ωB97X-D3(BJ) predicts that gaseous W(Si(OSiH3)3)Cl4 has a dipole moment of 3.24 D.